Calculated properties

Within GGA-PBEsol, SrNiAgSi2 (F222) is found to have a density of states within about 0.4 eV of the Fermi level of 0.553 states/eV per atom and a highest zone-centre vibration of the computed cell of 339.6 cm⁻¹. Ti5NbAl2C4 (P3m1) was studied in HSE12s, where its density of states within about 0.4 eV of the Fermi level equals 0.257 states/eV per atom. Within r²SCAN+SOC, SrMg2InGa (Fmm2) is found to have a density of states within about 0.4 eV of the Fermi level of 0.465 states/eV per atom. Ag2PbSeTe2 (Cmc21) (on the lattice of Ag2SnSeTe2) was studied in r²SCAN, where its density of states within about 0.4 eV of the Fermi level equals 0.458 states/eV per atom. Within optB88-vdW, BaMgAl3 (F222) is found to have a density of states within about 0.4 eV of the Fermi level of 0.383 states/eV per atom. Within HSE06, HgAl2 (Fm-3m) is found to have a density of states within about 0.4 eV of the Fermi level of 0.222 states/eV per atom. Ti2RuSi2 (C2/m) was studied in rSCAN, where its density of states within about 0.4 eV of the Fermi level equals 0.674 states/eV per atom. TaNbPt2S6Se2 (Cm) (-4.5% biaxial strain in the (001) plane) was studied in HSE06+D3(BJ), where its density of states within about 0.4 eV of the Fermi level equals 0.237 states/eV per atom, its energy relative to the unstrained cell equals 35.53 meV/atom and its mean in-plane stress, positive in tension equals -7.548 GPa. Within optB86b-vdW, NbZr5C6 (P-3m1) (same cell size and shape as NbTi5C6) is found to have a density of states within about 0.4 eV of the Fermi level of 0.205 states/eV per atom. NbRu (Cmmm) was studied in r²SCAN, where its density of states within about 0.4 eV of the Fermi level equals 0.903 states/eV per atom and its highest zone-centre vibration of the computed cell equals 237.9 cm⁻¹. Within optB88-vdW, ZrTiAu2Al2 (C2/m) is found to have a density of states within about 0.4 eV of the Fermi level of 0.817 states/eV per atom. Within r²SCAN, AuAgIn3Sn (Pmm2) is found to have a density of states within about 0.4 eV of the Fermi level of 0.351 states/eV per atom and a highest zone-centre vibration of the computed cell of 147.1 cm⁻¹.